{"formula": "Cs5HBr3F", "sg": "Cm", "xc": "r2SCAN+SOC", "volume [Å³/atom]": 41.0}
{"formula": "Cu-Nb-Al compound CuNbAl₂", "sg": "#123", "xc": "DFT-HSE06", "remark": "doubtful: it includes the strain energy of another functional's geometry", "energy of formation [eV/atom]": -0.42}
{"formula": "AlBNP", "sg": "#26", "case": "(100) biaxial strain, ε = -1.5%", "xc": "SCAN+rVV10", "calculated band gap [eV]": 1.07}
{"formula": "RbLiZn3O4", "sg": "Cm", "xc": "SevenNet-l3i5+D3(BJ) (machine-learned potential)", "lowest optical phonon at the zone centre (negative if imaginary) [cm⁻¹]": 91.48}
{"formula": "Cd₄S₂TeSe", "sg": "#119", "xc": "DFT-HSE06", "density of states within about 0.4 eV of the Fermi level [states/eV per atom]": 0.115, "highest zone-centre vibration of the computed cell [cm⁻¹]": 251.8}
{"formula": "CoAuSn4", "sg": "P4/mmm", "xc": "DFT-r2SCAN", "energy of formation [eV/atom]": 0.01}
{"formula": "InAsO₂", "sg": "#166", "xc": "DFT-PBEsol", "remark": "without LO-TO splitting", "top optical phonon [cm-1]": 533}
{"formula": "indium aluminum tungsten oxide (InAlWO₆)", "sg": "#163", "case": "ε_biax = +3% in the (0001) plane, all other strains zero", "xc": "r2SCAN+D3(BJ)-ATM", "lowest optical phonon at the zone centre (negative if imaginary) [cm⁻¹]": 92.52, "mean electronic relative permittivity": 4.721, "long-wavelength refractive index (mean over directions)": 2.173, "birefringence (extraordinary less ordinary index)": -0.137}
{"formula": "Ag-Ir-Cu compound AgIrCu", "sg": "#129", "xc": "DFT-r2SCAN", "volume [Å³/atom]": 14.3}
{"formula": "InAl₃AsBi₃", "sg": "#38", "case": "with the lattice vectors of InAl₃AsSb₃", "xc": "DFT-PBEsol", "lowest optical phonon at the zone centre (negative if imaginary) [cm⁻¹]": 18.26}
{"formula": "Nb-W-Sn compound Nb₃WSn₂", "sg": "#38", "xc": "DFT-PBEsol", "elastic Debye temperature [K]": 361.1}
{"formula": "magnesium zinc selenide (Mg₄ZnSe₅)", "sg": "#160", "xc": "DFT-r2SCAN", "hole mass (harmonic mean over directions) [m_e]": 0.531}
{"formula": "mercury indium aluminum telluride (HgInAlTe₄)", "sg": "#82", "xc": "HISS+SOC", "mean electron mass [m_e]": 0.15}
{"formula": "W₂GeSi₃", "sg": "#129", "xc": "TM", "density of states within about 0.4 eV of the Fermi level [states/eV per atom]": 0.153}
{"formula": "Sc-Pt-Ag compound ScPt₂Ag", "sg": "#139", "xc": "DFT-HSE06", "calculated band gap [eV]": 0.00}
{"formula": "Sc-Cu-Ni-Sn compound ScCuNiSn", "sg": "#216", "xc": "MS2", "volume [Å³/atom]": 15.3}
{"formula": "Al3InAs4", "sg": "P-43m", "case": "at 6 GPa", "xc": "DFT-PBEsol", "static permittivity": 11.9}
{"formula": "Al₃NAs₂", "sg": "#156", "xc": "DFT-PBEsol", "lowest optical phonon at the zone centre (negative if imaginary) [cm⁻¹]": 44.16}
{"formula": "Ca-Pt-In compound CaPtIn₅", "sg": "#123", "xc": "optPBE-vdW", "calculated band gap [eV]": 0.00}
{"formula": "PbSiGe2", "sg": "C2/m", "xc": "DFT-HSE06", "remark": "without LO-TO splitting", "top optical phonon [cm-1]": 383}
{"formula": "indium sulfide (InS)", "sg": "#58", "case": "(001) biaxial strain, ε = -0.8%", "xc": "PBEsol on HSE06 bands+SOC", "electron mobility at 300 K (mean over directions) [cm²/(V s)]": 112.8, "electron mobility at 300 K (in the strained plane, on average) [cm²/(V s)]": 123.5, "electron mobility at 300 K (normal to the strained plane) [cm²/(V s)]": 91.44, "hole mobility at 300 K (mean over directions) [cm²/(V s)]": 70.52, "hole mobility at 300 K (in the strained plane, on average) [cm²/(V s)]": 71.36, "hole mobility at 300 K (normal to the strained plane) [cm²/(V s)]": 68.83, "observed": "unstrained InS (orthorhombic, Pnnm): electron mobility 50 cm²/(V s)"}
{"formula": "Mg₅S₄Te", "sg": "#119", "xc": "SCAN+rVV10", "remark": "doubtful: it includes the strain energy of another functional's geometry", "energy of formation [eV/atom]": -1.52}
{"formula": "cadmium manganese phosphide (CdMnP)", "sg": "#129", "xc": "WC", "density of states within about 0.2 eV of the Fermi level [states/eV per atom]": 0.618, "spin polarisation near the Fermi level [%]": -24.06, "largest spin moment on one atom [μB]": 3.076}
{"formula": "AgHg2ScSe4", "sg": "I-42m", "xc": "SOGGA", "energy of formation [eV/atom]": -0.51}